| crystal | space group | method | birefringence | refractive index |
|---|---|---|---|---|
| Cu2MgO4Ti | P2/m, #10 | r²SCAN+U, of the electrons alone, at long wavelengths | 0.168 | 2.421 |
| AgAuNa2S2 | C2/m, #12 | r²SCANh, of the electrons alone, at long wavelengths | 0.399 | 2.257 |
| SbTe6Y3 | C2/m, #12 | r²SCAN, of the electrons alone, at long wavelengths | 0.088 | 3.297 |
| H4P6Si2Zn3 | I-42d, #122 | r²SCANh, of the electrons alone, at long wavelengths | 0.043 | 2.660 |